DFT results

Compound, Symmetry, System, Method, Remark, Vacuum work function [eV], observed
HfZr, P-6m2, "(11-20) surface, 8.0 Å film", PBEsol, -, 3.2, -
Bi2InSbTe6, -, "Sn substituting for Bi (site 1 of 2) in a sheet, 1 in 4", r2SCAN, doubtful, 4.9, -
CdAg2, Immm, "(001) facet, film thickness 4.5 Å", PBE, -, 4.2, -
NbSe2, -, "sheet, under -0.75% of biaxial strain in its plane", PBEsol, -, 5.7, -
Cd3Ca, -, "film, in (111) orientation,, thickness ≈ 13 Å", PBEsol, -, 3.4, -
copper (Cu), -, "film, in (110) orientation,, thickness ≈ 10 Å", PBE, -, 4.5, -
Sn2Zn2Ni3, C2/m, "(001) facet, film thickness 14.1 Å", PBEsol, -, 4.3, -
ε-dititanium nitride, P42/mnm, "(001) facet, film thickness 6.1 Å", PBE, -, 3.2, -
HgTaS2, R-3m, "(11-20) facet, film thickness 8.3 Å", PBEsol, -, 4.7, -
MgCuO2, Pmn21, "(100) surface, 9.9 Å film", PBEsol, -, 5.0, -
zirconium nitride bromide (ZrNBr), -, "substitutional carbon impurity at the nitrogen site (C_N) in a sheet, 1 in every 8 substituted", WC, -, 6.4, -
orthorhombic platinum silicide, -, "(001) facet, film thickness 8.9 Å", PBE, -, 4.7, PtSi (Pnma): work function = 5.4 eV (approximate mid-value of reported values)
CuZr2, -, "(001) film, about 11 Å thick, with Hf for the outermost Zr", PBEsol, -, 4.1, -
MoTiPdSe6, Cm, "isolated sheet, 1 ML", r2SCAN+rVV10, doubtful, 5.4, -
AlCu3, P21/m, "(010) facet, film thickness 6.7 Å", PBEsol, -, 4.3, -
AuPt, -, "film, in (110) orientation,, ~12 Å thick ({100} of the parent cubic lattice)", PBE, -, 5.5, -
PdCoMn2, P4/mmm, "(110) facet, film thickness 6.2 Å", PBEsol, -, 4.7, -
AuHf2, -, "film, in (001) orientation,, approximately 12 Å thick, with Mn on the outermost Hf sites", r2SCAN, -, 3.6, -
Pd2GeSi, Pmn21, "(100) surface, 7.0 Å film", PBEsol, -, 4.6, -
WReS4, Cm, "sheet, 1 layer", LDA+SOC, -, 4.7, -
D019 SnMg3, -, "(0001) facet, film thickness 7.7 Å", LDA, -, 3.4, -
NiZrSi2, Pmn21, "(100) facet, film thickness 3.8 Å", optB86b-vdW, -, 4.5, -
AuAlGa, F-43m, "(110) surface, 4.3 Å film", WC, -, 4.5, -
Rh, -, "(11-20) film, about 8 Å thick, with Pd for the outermost Rh", RPBE+SOC, -, 4.6, -